Calculated properties

* Al3CrO6 [R3]: r²SCAN+U total magnetic moment per atom 0.00 μB per atom
* MnSm2N2 [No. 139]: DFT-r2SCAN (remark: 4f moments left out) total magnetic moment per atom 0.00 μB per atom